Simulation summary

Formula; Case; Method; Remark; Passivation energy gain relative to 2 free F atoms (positive = bound), for charge -2 both with and without the added atoms [eV]
S vacancy with added 2 F near the interface of amorphous SiO2 on monolayer MoS2; 1.5 Å inside the MoS2 monolayer, measured from interface 1; HISS; "one site in one model; a nearby site is lower; a lower state of another sort isn't counted; includes a wider rearrangement of the stack; not checked against measurements"; 6.92